First-principles data

crystal & space group & theory & calculated energy band gap [eV] \\
\hline
ordered Cs0.5K0.5CaBi & P4mm, No. 99 & HSE06 & 1.41 \\
WRuNiSi3 & R3m, No. 160 & LDA & 0.15 \\